Calculated properties

With ωB97M-V//ωB97X-D3(BJ), we obtain for the gas-phase dissociation NbF4(OiPr) → NbF3(OiPr) + F (remark: not checked against measurements) a D_0 of 5.35 eV. Calculations on wurtzite Al0.75Sc0.25N with Ca on 2.08% of the cation sites and O on 2.08% of the anion sites (stress-free, one quasi-random Al35Sc12CaN47O cell, uniform polarization reversal through the layered hexagonal structure) with r²SCAN+rVV10 (remark: this method missed its lab check; real films switch at far lower fields) yield an intrinsic coercive field from max. dE/dP along the path, forward switching of 17.6 MV/cm and an Ec,int from the path's maximum slope, backward direction of 17.1 MV/cm.